Simulation summary

Calculations on Sc4C2SbHF (space group R3m, no. 160) with DFT-r2SCAN yield an E_form of -1.3 eV per atom. With r²SCAN+rVV10, we obtain for NaGa5S8 (space group Cmc2_1, no. 36) an incompressibility of 39 GPa.